Calculated properties

A surface Hf atom (bonded to 6 O and H, and to C of the adsorbate; 1.6 Å below the adsorbate-free surface's top heavy atom) beside intact adsorbed HfCp2Me2 on hydroxylated ($\bar{1}$11) surface of monoclinic HfO$_2$ with 2.3 terminal and 2.3 bridging OH groups per nm² (areal coverage of 0.76 per square nanometer) was studied in r2SCAN+rVV10, where its shortest Hf-O bond distance equals 2.03 Å, its largest bond length d(Hf–O) equals 2.22 Å, its internuclear distance of the hafnium-hydrogen bond equals 2.35 Å and its Hf(surface)-C(adsorbate) bond distance equals 2.78 Å.